Simulation summary

formula, space group, system, method, remark, result
CoNiSi4 (101) surface, P4/mmm, thickness t = 9.2 Å, PBE, -, density of states within about 0.2 eV of the Fermi energy 0.218 states/eV per atom
orthorhombic WTe2, -, "2D sheet, thickness 1 layer", PBE+D3(BJ), -, density of states within about 0.2 eV of the Fermi energy 0.175 states/eV per atom
rutile VO2, P42/mnm, "(001) surface, 8.2 Å film", PW91, -, density of states within about 0.2 eV of the Fermi energy 0.496 states/eV per atom
BaFe2S3, Cmcm, "(110) surface, 6.8 Å film", PBE, doubtful, density of states within about 0.2 eV of the Fermi energy 0.795 states/eV per atom
RbFe2Bi2, I4/mmm, "(101) surface, 7.0 Å film", PBEsol, -, density of states within about 0.2 eV of the Fermi energy 0.822 states/eV per atom; spin polarization around the Fermi energy 3.81 %; maximum site-projected spin moment 2.502 Bohr magnetons
B2 CoGa, Pm-3m, -, PBE, -, density of states within about 0.2 eV of the Fermi energy 0.628 states/eV per atom; Fermi velocity averaged over the Fermi surface 2.646 10⁵ m/s
IrCoAl2 (110) surface, Fm-3m, thickness t = 16.5 Å, LDA, -, density of states within about 0.2 eV of the Fermi energy 0.366 states/eV per atom
IrCoSi4 (101) surface, P4/mmm, thickness t = 6.4 Å, r²SCAN, -, density of states within about 0.2 eV of the Fermi energy 0.429 states/eV per atom
BaCaGa4P4, P-3m1, -, PBE, -, density of states within about 0.2 eV of the Fermi energy 0.042 states/eV per atom
PtNiAl2, Pmmm, -, PBEsol, -, density of states within about 0.2 eV of the Fermi energy 0.376 states/eV per atom; Fermi velocity averaged over the Fermi surface 7.490 10⁵ m/s
TiCu, -, "slab cut parallel to the (100) plane, ~8 Å thick", SCAN, -, density of states within about 0.2 eV of the Fermi energy 0.866 states/eV per atom
FeB-type TiSi (100) surface, -, thickness t = 12.9 Å, PBE, -, density of states within about 0.2 eV of the Fermi energy 0.528 states/eV per atom
TiCu2, -, "slab cut parallel to the (001) plane, slab thickness of about 9 Å, indexed in the ordered cell, Cu atoms nearest the surface replaced with Ru", LDA, -, density of states within about 0.2 eV of the Fermi energy 0.802 states/eV per atom
TiIrO4 (010) surface, Cmmm, thickness t = 13.0 Å, PBE, -, density of states within about 0.2 eV of the Fermi energy 0.504 states/eV per atom
MgIn2 (010) surface, C2/m, thickness t = 6.5 Å, r2SCAN+D3(BJ), -, density of states within about 0.2 eV of the Fermi energy 0.521 states/eV per atom
LaScGe (100) surface, I4/mmm, thickness t = 8.6 Å, r²SCAN, -, density of states within about 0.2 eV of the Fermi energy 1.340 states/eV per atom